First-principles data

[LAK] hexagonal close-packed yttrium: calculated VBM–CBM gap = 0.00 eV [measured: band gap = 0 eV (α, a metal, no gap)]
[LDA] UAsSe (space group P4/nmm): density of states within about 0.4 eV of the Fermi energy = 1.936 states/eV per atom, spin polarization ratio near the Fermi energy = 75.18 %, highest spin moment of any atom = 1.923 μB [measured: ordered moment = 1.5 μB (ZrSiS type, for U)]